First-principles data

CaAg10Zn2 [Fmmm], (131)-oriented surface | r2SCAN | surface energy: 0.99 J/m²
La2GeS [I41/amd], (100) surface | r2SCAN | surface energy: 0.66 J/m²
Hg2SnSiAs4 [I-4], (110)-oriented surface | r2SCAN+rVV10 | surface energy: 0.63 J/m²
BaSeO4 (barium selenate) [Pnma], (001)-oriented surface | r2SCAN+rVV10 | surface energy: 0.53 J/m²
Ti3GeC2 [P63/mmc], (0001) surface | r2SCAN | surface energy: 2.44 J/m²
CuMg2InSe4 [Cm], (001)-oriented surface, alternative slab cut | r2SCAN | surface energy: 0.55 J/m²
Ru3Ge7 [Im-3m], (110)-oriented surface | r2SCAN | surface energy: 1.27 J/m²
LaHgSn2 [P4/mmm], (211) surface | r2SCAN | surface energy: 0.67 J/m²
ScHfSn [P63/mmc], (10-10)-oriented surface | PBEsol | surface energy: 1.44 J/m²
Al2SbP [I-42d], (112)-oriented surface | r2SCAN+rVV10 | surface energy: 1.06 J/m²
La3Sb2O [Pnma], (111)-oriented surface | r2SCAN+rVV10 | surface energy: 0.93 J/m²
BaAu5 [P6/mmm], (21-32)-oriented surface | r2SCAN+rVV10 | surface energy: 1.01 J/m²
Tb2RhAl3 [P63/mmc], (21-30)-oriented surface | r2SCAN | surface energy: 1.41 J/m²
MgBeSn2P4 [I-4], (103) surface | r2SCAN+rVV10 (remark: may be polar) | surface energy: 1.04 J/m²
Bi3SbO7 [Cmcm], (110) surface | r2SCAN | surface energy: 0.70 J/m²
Y10In3Bi3 [P-62m], (11-22)-oriented surface | r2SCAN+rVV10 | surface energy: 1.15 J/m²
Ni7Pt [Fm-3m], (111) surface | r2SCAN | surface energy: 1.99 J/m²
Mn2FeAl3 [C2/m], (11-2)-oriented surface | r2SCAN | surface energy: 1.58 J/m²
Tm4NiHg [F-43m], (111)-oriented surface, spin polarization neglected | r2SCAN | surface energy: 1.16 J/m²
NiPt3Si4 [P21/m], (10-2) surface, no spin | r2SCAN | surface energy: 1.52 J/m²
AgCd2InSe4 [Cm], (11-1)-oriented surface | r2SCAN+rVV10 | surface energy: 0.41 J/m²
LiBa2In7 [P-4m2], (101)-oriented surface | r2SCAN+rVV10 | surface energy: 0.78 J/m²
PdAsSe [P213], (201)-oriented surface | PBEsol | surface energy: 0.80 J/m²
Be2Si2As3P [C2], (110)-oriented surface | r2SCAN | surface energy: 1.13 J/m²